{"formula": "CsHgMoS4", "sg": "F-43m", "xc": "PBEsol", "ΔEf [eV/atom]": -0.3}
{"formula": "B20 MnSi", "sg": "P213", "case": "+0.8% uniaxial strain along [111]", "xc": "r2SCAN", "calculated band-gap energy [eV]": 0.0, "experiment": "unstrained MnSi (P213): band gap 0 eV (a metal, no gap)"}
{"formula": "tetragonal Cd₃Sn₂MgO₆", "sg": "P4mm", "xc": "rVV10", "remark": "doubtful", "mean density of states in a window of roughly ±0.4 eV centred on EF [states/eV per atom]": 0.082}
{"formula": "cubic NbO", "sg": "Pm3̄m", "case": "biaxial ε∥ = -1%, (001) plane", "xc": "LDA", "mean density of states in a window of roughly ±0.2 eV centred on EF [states/eV per atom]": 0.376}
{"formula": "trigonal TiW₂S₃Se₃", "sg": "P3m1", "xc": "LDA", "mean density of states in a window of roughly ±0.2 eV centred on EF [states/eV per atom]": 0.353}
{"formula": "trigonal BaAlSiH", "sg": "P3m1", "case": "biaxial ε∥ = -0.8%, (0001) plane", "xc": "PET-MAD-S 1.6 (machine-learned potential)", "atomic volume [Å^3/atom]": 21}
{"formula": "B2 IrAl", "sg": "Pm3̄m", "xc": "r2SCAN", "compression modulus [GPa]": 254}
{"formula": "monoclinic Sn₂GeSiO₈", "sg": "P2", "xc": "SevenNet-0 (machine-learned potential)", "remark": "without LO-TO splitting", "ω_max(Γ) [cm⁻¹]": 779}